| Compound | Symmetry | System | Method | Remark | DOS near E_F (about ±0.4 eV) [states/eV per atom] |
|---|---|---|---|---|---|
| NiIrGe | P4/nmm | Co substituting for Ni, 12.5% Co | DFT (PBEsol) | doubtful: the average over energy may be far from the value at the Fermi level itself, and can even change the other way | 0.839 |
| Al5 Cu3 Ni2 | #8 | Co_Ni center (12-fold site), 16.7% Co doping | DFT (r2SCAN) | - | 0.310 |
| Ni2 Si1 | #62 | - | DFT (PBEsol) | - | 0.426 |
| O1 Si1 Zr1 | #129 | neutral Va_Zr center, supercell of 24 atoms | DFT (PBE) | - | 0.173 |